DFT results

Within SG4, a Nb-for-Ti substitution (10-fold site) in rhombohedral NiPtSi2Ti2 (R3m, no. 160) (1 in every 8 substituted) (remark: doubtful: it includes the strain energy of another functional's geometry) is found to have a substitutional energy of 1.18 eV.

monoclinic O8Pb2Zr3 (C2/m, no. 12) was studied in DFT-PBEsol, where its static k value equals 24.3.

Within DFT-PBEsol, a Ru-for-Co substitution in tetragonal CoGaTi2 (P4/mmm, no. 123) (1 in every 8 substituted) is found to have a substitutional energy of -0.28 eV.

Within DFT-PBEsol, trigonal AgCu3Ti2(11-20) surface (P3m1, no. 156) (film thickness 8.1 Å) is found to have a surface energy per unit area of 1.47 J m⁻².

Within optB88-vdW, KNaO (Cmmm) is found to have a mixing energy relative to K2O and Na2O in the P42/mnm structure of 11.54 meV/atom.

Within DFT-r2SCAN, the (10-10) surface of PtPd3Te8 (P-3m1) (3.5 Å film) is found to have an average distance from each atom to its closest neighbor of 2.645 Å, a slab thickness between the outermost nuclei of 1.672 Å and a smallest interatomic separation of 2.641 Å.

Within PET-MAD-S 1.6+D3(BJ) (machine-learned potential), trigonal IrNaS2 (P-3m1, no. 164) (remark: without LO-TO splitting) is found to have a maximum zone-center phonon frequency (no LO-TO splitting) of 340 cm^-1.

Within PET-OMat-S (machine-learned potential), a Na-for-Ba substitution in cubic Ba3GeO5 (P-43m, no. 215) (1 in every 12 substituted) is found to have a substitutional energy of 3.18 eV.

A neutral Pd-on-Ti antisite in Ti2MoPd (Fm-3m) (32-atom cell, from the pure elements) was studied in DFT-r2SCAN, where its energy of formation equals 1.28 eV.

tetragonal Ba4Bi2O(100) surface (I4mm, no. 107) (film thickness 10.4 Å) was studied in HISS, where its E_vac − E_CBM equals 1.85 eV.

The (100) surface of Ba2In (Pnma) (15.7 Å film) was studied in DFT-PBEsol, where its surface energy per unit area equals 0.48 J m⁻².

A neutral Zn vacancy defect (site 5 of 5) in tetragonal NiY2Zn7 (P-4m2, no. 115) (simulation box of 30 atoms) was studied in optB86b-vdW, where its density of states within about 0.4 eV of the Fermi energy equals 0.611 states/eV per atom.

Within HSEsol, a La-for-Y substitution (20-fold site) in monoclinic Al2CuY (C2/m, no. 12) (1 in every 9 substituted) is found to have a density of states within about 0.4 eV of the Fermi energy of 0.430 states/eV per atom.

Within DFT-PBEsol, tetragonal MoNNb(100) surface (P4/nmm, no. 129) (film thickness 10.8 Å) is found to have a theoretical band-gap energy of 0.00 eV.

orthorhombic AlTa3 (Cmcm, no. 63) was studied in PET-MAD-S 1.6 (machine-learned potential), where its volume equals 17.4 Å3/atom.

Within DFT-r2SCAN, a (110) film of AlCr4 (~9 Å slab cut parallel to {310} of the cubic parent structure, with V occupying the outermost Cr sites) is found to have an electron work function of 3.81 eV.

orthorhombic In2MgRh(001) surface (Cmcm, no. 63) (film thickness 16.8 Å) was studied in MS-PBEl, where its electron work function equals 3.81 eV.

Within DFT-HSE06, triclinic RhSSn (P-1, no. 2) is found to have a theoretical widest DOS gap near the Fermi level E_F of 0.544 eV and a theoretical energy of the lowest unoccupied state relative to the highest occupied state of 0.544 eV.

A neutral Bi interstitial in Sn3SbBi3 (P-1) (28-atom cell, from the pure elements) was studied in DFT-HSE06 (remark: doubtful: it includes the strain energy of another functional's geometry), where its energy of formation equals 1.74 eV.

Within DFT-r2SCAN, La6Au3Cd2Cu10Sn9 (C2) (close pair) (remark: doubtful) is found to have a pairwise interaction energy ΔE_int (positive = repulsive) of -0.172 eV.

Within MACE-MPA-0 (machine-learned potential), rhombohedral Co3Ge2(10-11) surface (R-3m, no. 166) (film thickness 4.2 Å) is found to have a surface energy per unit area of 1.41 J m⁻².

tetragonal ordered In0.2Al0.8N(100) surface (I-4, no. 82) (film thickness 3.5 Å) was studied in MGGAC, where its E_vac − E_CBM equals 5.00 eV.

orthorhombic F3InMn(010) surface (Ama2, no. 40) (film thickness 13.5 Å) was studied in HISS (remark: not the ground state), where its total magnetic moment per atom equals 1.00 Bohr magnetons per atom.

Within DFT-r2SCAN, orthorhombic MgN6 (Fddd, no. 70) (remark: doubtful: the result may have an error that comes from the set-up or the analysis) is found to have a volume of 16.4 Å3/atom.